When WRh3 in P63/mmc, hexagonal is calculated with GAM, the density of states within about 0.2 eV of the Fermi level is 0.785 states/eV per atom. When Ti2WMoC4 in R3m, rhombohedral is calculated with DFT (PBEsol), the density of states within about 0.2 eV of the Fermi level is 0.350 states/eV per atom, the shear modulus (Hill average) is 195.3 GPa, the Young's modulus (Hill average) is 486.6 GPa, the elastic constant C11 is 591.8 GPa, the elastic constant C12 is 159.1 GPa and the elastic constant C13 is 207.9 GPa. We ran TASK on the (11-20) surface of YInSn in P3m1 (9.1 Å film) (remark: doubtful) and found that its density of states within about 0.2 eV of the Fermi level is 0.164 states/eV per atom. When UBC(100) surface in Cmcm, orthorhombic (7.2 Å slab) is calculated with r2SCAN meta-GGA, the density of states within about 0.2 eV of the Fermi level is 1.236 states/eV per atom. We ran r²SCAN+SOC on the (100) surface of VRh in Cmmm (17.3 Å film) and found that its density of states within about 0.2 eV of the Fermi level is 0.963 states/eV per atom. When PdCu2Sn4(10-11) surface in R-3m, rhombohedral (7.3 Å slab) is calculated with DFT (PBEsol), the density of states within about 0.2 eV of the Fermi level is 0.412 states/eV per atom. When the (001) surface of LaNiGe2 in Pnma (5.2 Å film) is calculated with HSE06 hybrid DFT (remark: doubtful), the density of states within about 0.2 eV of the Fermi level is 0.311 states/eV per atom. When HfIr2Zn(110) surface in Fm-3m, cubic (4.4 Å slab) is calculated with DFT (PBEsol) (remark: doubtful), the density of states within about 0.2 eV of the Fermi level is 0.549 states/eV per atom.